- W(110) (clean surface), reaction [C2H5S]* + HfCl4 → Cl* + [C2H5S]HfCl3 at a full inhibitor layer of diethyl disulfide (bound by Et2S2 → 2 C2H5S*; 2.7 per nm²), 1.48 nm² supercell, gas pressure 10 Pa: transition-state theory on optB88-vdW//r²SCAN+rVV10 (remark: not checked against measurements; from a constrained structure, not a true saddle; with estimated vibrations) log10 of the net rate per site in s⁻¹, ignoring competing reactions (150 °C) -5.3, log10 of the net rate per site in s⁻¹, ignoring competing reactions (250 °C) -3.5, log10 of the net rate per site in s⁻¹, ignoring competing reactions (350 °C) -2.8